Computed values

1. WAlO4 (C2/m), +1% biaxial strain in the (100) plane: DFT-HSE06 calculated VBM–CBM gap 2.3 eV